{"compound": "tantalum substituted on the hafnium site at the 180° domain wall on (010) in ferroelectric Pca2_1 HfO₂", "system": "Pbca-like wall, tetragonal mode reversed, polar layers in registry, charge state +1, defect at (0, 0, 0) in the nonpolar parent cell, one defect per 53 Å² of wall, wall motion with O passing through the cation plane", "method": "r²SCAN on r²SCAN+rVV10 geometries", "remark": "not checked against measurements", "clean-wall barrier for an equal wall area [eV]": 0.856}
{"compound": "Sc in place of Al paired with a vacancy of N at the 180° domain wall on (11-20) in wurtzite AlN", "system": "the armchair inversion boundary, charge +1, defect at (0.333, 0.667, 0) and (-0.333, 0.333, 0) of the non-polar parent's cell, one defect per 107 Å² of wall, wall moving held flat", "method": "LDA on r²SCAN+rVV10 geometries", "remark": "not checked against measurements", "clean-wall barrier for an equal wall area [eV]": 1.946}
{"compound": "paired Al_Hf and V_O at the 180° DW on (100) in o-Hf₀.₅Zr₀.₅O₂ (Pca2_1)", "system": "with the tetragonal pattern reversed and the polar layers in register, cations ordered in planes that alternate along c, charge +1, defect at (0, 0, 0) and (0.25, -0.25, 0.25) of the non-polar parent's cell, 3-fold O site, one defect per 51 Å² of wall, wall moving with oxygen crossing the cation plane", "method": "r²SCAN on r²SCAN+rVV10 geometries", "remark": "not checked against measurements", "clean-wall barrier for an equal wall area [eV]": 0.105}
{"compound": "paired La_Hf and V_O at the 180° DW on (010) in o-HfO₂ (Pca2_1)", "system": "with the tetragonal pattern reversed and the polar layers in register, which is locally Pbca, charge +1, defect at (0, 0, 0) and (0.25, -0.25, -0.25) of the non-polar parent's cell, 3-fold O site, one defect per 53 Å² of wall, wall moving with oxygen staying in its cation tetrahedron", "method": "PBEsol on r²SCAN+rVV10 geometries", "remark": "not checked against measurements", "clean-wall barrier for an equal wall area [eV]": 1.937}
{"compound": "yttrium substituted on the hafnium site at the 180° domain wall on (010) in ferroelectric Pca2_1 HfO₂", "system": "Pbca-like wall, tetragonal mode reversed, polar layers in registry, charge state -1, defect at (0, 0, 0) in the nonpolar parent cell, one defect per 53 Å² of wall, wall motion with O passing through the cation plane", "method": "r²SCAN on r²SCAN+rVV10 geometries", "remark": "not checked against measurements", "clean-wall barrier for an equal wall area [eV]": 0.856}
{"compound": "Nb in place of Hf at the 180° domain wall on (010) in polar orthorhombic (Pca21) HfO2", "system": "with the tetragonal pattern kept and the polar layers in register, charge +1, defect at (0, 0, 0) of the non-polar parent's cell, one defect per 53 Å² of wall, wall moving with oxygen staying in its cation tetrahedron", "method": "r²SCAN on r²SCAN+rVV10 geometries", "remark": "not checked against measurements", "clean-wall barrier for an equal wall area [eV]": 0.282}
{"compound": "Zr substituting for Nb at a (11-20)-oriented 180° domain wall in R3c LiNbO₃", "system": "Y-type wall, q = -1, defect at (0.5, 0.5, 0.5) in the rhombohedral cell of the paraelectric parent, 82 Å² of wall per defect", "method": "r²SCAN+rVV10", "remark": "not checked against measurements", "clean-wall barrier for an equal wall area [eV]": 0.212}
{"compound": "Al in place of Hf paired with a vacancy of O at the 180° domain wall on (100) in polar orthorhombic (Pca21) HfO2", "system": "with the tetragonal pattern reversed and the polar layers in register, charge +1, defect at (0, 0, 0) and (-0.25, -0.25, -0.25) of the non-polar parent's cell, 3-fold O site, one defect per 51 Å² of wall, wall moving with oxygen crossing the cation plane", "method": "HSE06 on r²SCAN+rVV10 geometries", "remark": "not checked against measurements", "clean-wall barrier for an equal wall area [eV]": 0.097}